Calculated properties

monoclinic Li2Nb4O11 [C2/c], neutral vacant O site, in the oxygen-rich limit; r²SCAN; E_form: 4.25 eV
LaY [R3m], neutral Y vacancy, Y-rich; r²SCAN; E_form: 1.76 eV
SrAlTaO5 [C2/c], neutral O vacancy, O-rich; r²SCAN; E_form: 6.70 eV
cubic Zr3SnO8 [P-43m], neutral vacant O site, in the oxygen-rich limit; r²SCAN; E_form: 3.84 eV